Simulation summary

rev-vdW-DF2 run on decomposition of adsorbed SiCl₂OCH(CH₃)₂ to adsorbed CH₃CH(CH₃)O and adsorbed SiCl₂ on Si/Ti-terminated Ti₅Si₃(0001) (remark: the program warned about an electronic state; the barrier may be too low, as DFT didn't follow the whole path) finished: O-Si bond length in the transition state (breaking bond) = 2.50 Å, imaginary frequency of the transition state (magnitude, rigid slab) = 121 cm⁻¹, total net Bader charge of the adsorbed species in the TS geometry = -1.10 e, zero-point energy contribution to the forward activation barrier = -0.04 eV